Calculated properties

## Cu₂Ba [P6/mmm, #191]
DFT-r2SCAN results
stiffness matrix element C11: 73.5 GPa
stiffness matrix element C12: 31.5 GPa
stiffness matrix element C13: 29.6 GPa
stiffness matrix element C33: 60.8 GPa
stiffness matrix element C44: 22.4 GPa

## Zn₂Pt₅Pd₄ [C2/m, #12]
DFT-r2SCAN results
NN Pd–Zn separation: 2.66 Å
NN Pt–Zn separation: 2.67 Å
NN Pd–Pt separation: 2.71 Å
shortest Pt–Pt bond length: 2.76 Å

## C₁₉H₁₄FNO₂ [P1̄, #2]
r²SCAN+rVV10 results
E_form: -0.1 eV per atom

## EuIrIn4 [Cmcm]
DFT-r2SCAN results
stiffness matrix element C44: 28.1 GPa
stiffness matrix element C55: 48.8 GPa
stiffness matrix element C66: 28.7 GPa

## GaPt₅Sc₂ [Pbam, #55]
DFT-r2SCAN results
Sc 3d partial density of states at the Fermi level per eV per Sc atom: 0.36
Pt 5d partial density of states at the Fermi level per eV per Pt atom: 0.33
Ga 4s partial density of states at the Fermi level per eV per Ga atom: 0.12
Ga 4p partial density of states at the Fermi level per eV per Ga atom: 0.30

## Al₃Ni₂Tm [P6/mmm, #191]
DFT-r2SCAN results
Ni-site V_zz: -1.33 ×10²¹ V/m²
Ni-site field-gradient asymmetry parameter: 0.66
absolute value of the nuclear quadrupole coupling constant of nickel: 5.20 MHz
highest nuclear quadrupole resonance frequency of nickel: 2.78 MHz

## AcCaKCl₆ [P3̄1c, #163]
r²SCAN+rVV10 results
NN Ca–Cl separation: 2.73 Å
NN Ac–Cl separation: 2.89 Å
NN K–Cl separation: 3.11 Å

## C₄N₄S₄Cl₂ [Pbca, #61]
r²SCAN+rVV10 results
Bader partial charge averaged over C sites: 0.72 e
Bader partial charge averaged over N sites: -1.06 e
Bader partial charge averaged over S sites: 0.43 e
Bader partial charge averaged over Cl sites: -0.17 e

## Cu₂TlS₂ [I4/mmm, #139]
DFT-r2SCAN results
Bader partial charge averaged over Tl sites: 0.65 e
Bader partial charge averaged over Cu sites: 0.54 e
Bader partial charge averaged over S sites: -0.87 e

## V5W4Ru [P4/mmm]
DFT-r2SCAN results
V 3d partial density of states at the Fermi level per eV per V atom: 0.47
W 5d partial density of states at the Fermi level per eV per W atom: 0.37
Ru 4d partial density of states at the Fermi level per eV per Ru atom: 0.27

## PtRuMg₄Ge₂ [P6̄m2, #187]
DFT-r2SCAN results
stiffness matrix element C11: 217 GPa
stiffness matrix element C12: 111 GPa
stiffness matrix element C13: 39.6 GPa
stiffness matrix element C33: 134 GPa
stiffness matrix element C44: 57.0 GPa

## BiKP₄O₁₂ [P2₁/c, #14]
r²SCAN + spin-orbit coupling results
hole-band spin splitting: 0.00 meV
VB spin-splitting coefficient α: 0.00 eV Å
spin-splitting energy ΔE (CB): 0.00 meV
CB spin-splitting coefficient α: 0.00 eV Å

## GaRbBr₃ [P2₁/c, #14]
r²SCAN+rVV10 shifted to the HSE06 gap results
photon energy hν at the 1 per micron onset of direct absorption: 4.45 eV
calculated absorption edge offset above E_g: 0.10 eV
photon energy hν at the 10 per micron onset of direct absorption: 4.46 eV
α at 589 nm (direct transitions only): 0.00 per μm
ideal solar cell efficiency η (thickness L = 0.5 μm, direct absorption): 0.0 %

## ZnCaOSe [P6₃mc, #186]
DFT-r2SCAN results
Zn 3d orbital occupancy per atom: 9.9
occupied Zn 3d band center relative to the valence band maximum: -6.10 eV
O 2p orbital occupancy per atom: 5.4
occupied O 2p band center relative to the valence band maximum: -2.25 eV
Se 4p orbital occupancy per atom: 5.3
occupied Se 4p band center relative to the valence band maximum: -2.33 eV

## Al₂MnI₂Br₆ [C2/m, #12]
DFT-HSE06 results
calculated lowest direct bandgap: 4.44 eV
calculated E_g^SOC: 4.27 eV

## Ni₂Ti₃Zr₂ [C2/m, #12]
DFT-r2SCAN results
Zr 4d orbital occupancy per atom: 3.1
centre of gravity of the occupied Zr 4d states with respect to the Fermi energy: -1.65 eV
Ti 3d orbital occupancy per atom: 3.0
centre of gravity of the occupied Ti 3d states with respect to the Fermi energy: -1.63 eV
Ni 3d orbital occupancy per atom: 8.8
centre of gravity of the occupied Ni 3d states with respect to the Fermi energy: -2.70 eV

## Ti₄Cu₃YO₁₂ [Im3̄, #204]
r²SCAN+U results
atomic volume: 10 Å³/atom

## HgCsTe₂ [Cccm, #66]
r²SCAN+rVV10 results
NN Hg–Te separation: 2.86 Å
NN Cs–Te separation: 3.85 Å

## InAu₄Pd [C2/m, #12]
DFT-r2SCAN results
optical absorption per unit volume of a small spherical particle in water between 400 and 700 nm: 22 μm²/μm³
optical absorption per unit volume of a small spherical particle in water between 700 and 1350 nm: 3.8 μm²/μm³

## AlMgLa₂O₆ [R3̄, #148]
DFT-r2SCAN results
La 5d orbital occupancy per atom: 1.2
centre of gravity of the occupied La 5d states with respect to the Fermi energy: -2.36 eV
La 4f orbital occupancy per atom: 0.2
centre of gravity of the occupied La 4f states with respect to the Fermi energy: -1.48 eV
Al 3p orbital occupancy per atom: 0.6
centre of gravity of the occupied Al 3p states with respect to the Fermi energy: -3.30 eV

## In₂Rh₄CrSc [P4/mmm, #123]
DFT-r2SCAN results
Sc-site V_zz: -0.08 ×10²¹ V/m²
Sc-site field-gradient asymmetry parameter: 0.03
absolute value of the nuclear quadrupole coupling constant of scandium: 0.441 MHz
highest nuclear quadrupole resonance frequency of scandium: 0.095 MHz
Cr-site V_zz: 0.74 ×10²¹ V/m²
Cr-site field-gradient asymmetry parameter: 0.58

## Hf6CoSn2 [P-62m]
DFT-r2SCAN results
mean atoms-in-molecules (AIM) basin volume for Hf: 17.9 Å³
mean atoms-in-molecules (AIM) basin volume for Co: 20.6 Å³
mean atoms-in-molecules (AIM) basin volume for Sn: 28.4 Å³

## RhMgY [P6̄2m, #189]
DFT-r2SCAN results
real part of the relative permittivity at 633 nm: -3.5
dielectric loss factor ε″ at 633 nm wavelength: 18

## Cu2SeS [I-42d]
DFT-r2SCAN results
real part of the relative permittivity at 633 nm: -5.7
dielectric loss factor ε″ at 633 nm wavelength: 1.2

## Pt₃Mg₂O₈ [C2/m, #12]
DFT-r2SCAN results
energy spacing of the two uppermost valence bands: 0.23 eV

## GaCoLi₂F₈ [Cmmm, #65]
DFT-HSE06 results
calculated lowest direct bandgap: 4.37 eV

## Sn3Se2Cl2 [C2/m]
r²SCAN+rVV10 results
Sn 5s orbital occupancy per atom: 1.8
occupied Sn 5s band center relative to the valence band maximum: -5.99 eV
Sn 5p orbital occupancy per atom: 1.7
Se 4p orbital occupancy per atom: 4.5
occupied Se 4p band center relative to the valence band maximum: -3.04 eV
Cl 3p orbital occupancy per atom: 5.4

## VGe2 [P6222]
DFT-r2SCAN results
Bader partial charge averaged over V sites: 0.95 e
Bader partial charge averaged over Ge sites: -0.47 e

## CoAgK₂F₆ [P1̄, #2]
r²SCAN+U results
K-site V_zz: -1.45 ×10²¹ V/m²
K-site field-gradient asymmetry parameter: 0.15
absolute value of the nuclear quadrupole coupling constant of potassium: 2.11 MHz
highest nuclear quadrupole resonance frequency of potassium: 1.06 MHz
Ag-site V_zz: 1.15 ×10²¹ V/m²
Ag-site field-gradient asymmetry parameter: 0.57

## sodium stannate trihydrate [R3̄, #148]
r²SCAN+rVV10 results
E_form: -1.5 eV per atom

## In₈Au₃Ba₃ [C2/m, #12]
DFT-r2SCAN results
DOS(E_F) (with SOC): 0.47 per eV per atom

## Sn₄InBa [F4̄3m, #216]
DFT-r2SCAN results
Ba 5p orbital occupancy per atom: 6.0
centre of gravity of the occupied Ba 5p states with respect to the Fermi energy: -14.12 eV
In 5s orbital occupancy per atom: 1.7
centre of gravity of the occupied In 5s states with respect to the Fermi energy: -4.56 eV
In 5p orbital occupancy per atom: 1.5
centre of gravity of the occupied In 5p states with respect to the Fermi energy: -3.06 eV